monoclinic (P21/c) Hf<sub>0.5</sub>Zr<sub>0.5</sub>O<sub>2</sub> with Y on 6.25% and Gd on 6.25% of cation sites and compensating vacancies on 3.12% of O sites, fully relaxed Hf<sub>14</sub>Zr<sub>14</sub>Y<sub>2</sub>Gd<sub>2</sub>O<sub>62</sub> supercell, one special quasi-random structure; r2SCAN+rVV10; average AIM (Bader) charge of Y: 2.24 e; average AIM (Bader) charge of Hf: 2.71 e; average AIM (Bader) charge of Zr: 2.67 e; average AIM (Bader) charge of Gd: 2.20 e; average AIM (Bader) charge of O: -1.36 e
bare Ru(0001), N atom (bonded to 2 H and C, and to Ru of the surface) of intact adsorbed aniline, coverage 0.99 per nm²; r2SCAN+rVV10; r(N-H): 1.01 angstrom; r(N-C): 1.41 angstrom; length of the N-Ru bond to the substrate: 2.21 angstrom; z coordinate relative to the highest non-hydrogen atom of the slab without adsorbate: 2.2 angstrom
glassy Ga<sub>2</sub>O<sub>3</sub>, O atom (bonded to 3 Ga; to 4 Ga without the defect; 3.00 Å from the defect) at an O vacancy (charge +2; the missing O was bonded to 2 Ga; nearest metals Ga at 2.4 Å, Ga at 2.7 Å, Ga at 3.0 Å, Ga at 3.3 Å and Ga at 3.5 Å); LAK on r2SCAN geometries (remark: such values missed their lab check; a learned potential made the glass); ¹⁷O NMR quadrupolar coupling parameter C_Q: 3.74 MHz
bare (110) face of molybdenum, reaction MoOCl4 → MoCl4* + O* at a full inhibitor layer of aniline (bound by aniline → C6H6N* + ½ H2; 2.6 per nm²), 1.54 nm² surface unit cell, gas-phase pressure of 10 Pa; transition-state theory on optB88-vdW//r2SCAN+rVV10 (remark: not checked against measurements; each molecule is taken to wait as the bound ion; from a constrained structure, not a true saddle; with estimated vibrations); log10(k_−1/s⁻¹) for the reverse step at 400 °C: 3.2
amorphous In-Ga-Zn oxide (In:Ga:Zn = 2:2:1), O atom (of a hydroxyl; neighbours Ga at 1.86 Å (which has 4 O), Ga at 1.92 Å (6 O); H at 0.996 Å; 1.0 Å from the defect) at interstitial H (charge +1; as a hydroxyl; nearest metals Ga at 2.3 Å, Ga at 2.4 Å, Ga at 2.6 Å, Zn at 2.7 Å and In at 2.7 Å), 1 eV broadening, energy scale calibrated to ZnO's measured peak; r2SCAN with a full core hole (remark: not checked against measurements; a learned potential made the glass); oxygen K-shell absorption cross-section σ at the spectrum's only peak: 1.52 Mb
clean Si(001)-2×1, reaction SnH4(g) → SnH3* + H* (dissociative adsorption; SnH3 goes to the Ge atom and H to the Si atom) at neighbouring atoms of two dimers in one row (bare Si and bare Ge), 2.36 nm² cell; r2SCAN+rVV10; bond distance of the new Sn-Ge bond in the product state: 2.68 angstrom; bond distance of the new H-Si bond in the product state: 1.49 angstrom
α-AlF<sub>3</sub>(01-12) with one extra AlF<sub>3</sub> formula unit, reaction Al* + F* + C2H6(g) → Al(C2H5)* + HF(g) at the added Al atom (originally bonded to 5 F), periodic surface cell, 1.92 nm² in area; RPBE//r2SCAN+rVV10 (remark: not checked against measurements); reaction energy of the ligand's uptake: 1.84 eV
anatase polymorph of TiO<sub>2</sub> with 2 Y and 1 W incorporated substitutionally at Ti sites for every 8 formula units, most stable configuration found, fully relaxed cell, P1 symmetry; r2SCAN+rVV10 (remark: not checked against measurements; the anatase cell is partly reconstructed); maximum atomic displacement of O relative to its ideal position: 1.26 angstrom